Simulation summary

HSE06 run on 4H-SiC in P63mc, vacancy of Si next to interstitial H, 4H polytype, charge -2, spin 1/2, on the quasi-cubic site of Si, about C1 symmetry, nucleus: C with 3 Si at 1.78 to 1.79 Å, 3.39 Å from the atom with the most spin finished: A_iso(¹³C) = 14.3 MHz, axial component b of the carbon-13 hyperfine tensor (A∥ = a + 2b) = 5.34 MHz, net spin within the atom's Voronoi cell = 0.054 electrons, s-projected spin magnetization within the atom's PAW sphere = 0.003 electrons, p-orbital spin population in the atom's PAW sphere = 0.029 electrons